Calculated properties

* Ca2InGaO5 (Ima2): hybrid DFT (HSE06) calculated energy gap 3.1 eV
* Li2Ga2TiGeO8 (11-20) (R3): DFT (r2SCAN) (remark: may be polar) specific surface energy 1.4 J m⁻²